Simulation summary

TiCoCu [Cmcm, #63] by DFT (r2SCAN) => TCW 169 K
Ba3CePu2O9 [P-3m1, #164] by r2SCAN+U => hull distance 43 meV/atom, theoretical density 7.56 g/cc
ScTiAg4 [P4/mmm, #123] by DFT (r2SCAN) => Ti–Ag nearest-neighbor distance 2.84 Å, Ag–Ag nearest-neighbor distance 2.85 Å, Sc–Ag nearest-neighbor distance 2.89 Å
FeBON [P4/nmm, #129] by DFT (r2SCAN) => number of 2p electrons per nitrogen atom in filled states 4.3, nitrogen 2p band centre (filled states only, Fermi level at zero) -6.65 eV
Sr2Pt3InSi4 [P-4m2, #115] by DFT (r2SCAN) => density of electronic states at εF 0.35 per eV per atom
BaCaIrGa [R3m] by r2SCAN+rVV10 => real part of the dielectric function at 633 nm -3.4, imaginary part of the dielectric constant at a wavelength of 633 nm 12
Ti2Nb3Cu2 [C2/m, #12] by DFT (r2SCAN) => shear modulus 42.2 GPa, E-modulus 116 GPa, Poisson's ratio (μ) 0.37, theoretical density 7.46 g/cc, bulk modulus (K) 146 GPa, universal elastic anisotropy (AU) 0.14
Tb2Co2Al [Immm] by DFT (r2SCAN) => average volume of terbium atoms by Bader partitioning 17.9 Å³, average volume of cobalt atoms by Bader partitioning 20.7 Å³, average volume of aluminum atoms by Bader partitioning 16.6 Å³